DFT results

With DFT (r2SCAN), we obtain for Ge4RuP4 (space group P1) (remark: doubtful) an electron effective mass of 0.25 m_e.

Calculations on BeCdZn2Te4 (space group Cm) with GLLB-SC yield an electron effective mass of 0.13 m_e.